Simulation summary

Calculations on the (110) surface of V3Ru (Fm-3m) (6.3 Å film) with r2SCAN+SOC yield an electronic DOS in a window of about ±0.2 eV centered on the Fermi energy of 1.185 states/eV per atom.

With MS-PBEl, we obtain for the Mo6V(10-11) surface (R-3m, #166) (11.2 Å film) an electronic DOS in a window of about ±0.2 eV centered on the Fermi energy of 0.637 states/eV per atom.

With HSE06, we obtain for the (100) surface of Y3GeTe2 (Immm) (4.2 Å film) an electronic DOS in a window of about ±0.2 eV centered on the Fermi energy of 0.518 states/eV per atom.

With HSE06, we obtain for the AlAu4(110) surface (I4/m, #87) (10.2 Å film) (remark: doubtful) an electronic DOS in a window of about ±0.2 eV centered on the Fermi energy of 0.257 states/eV per atom.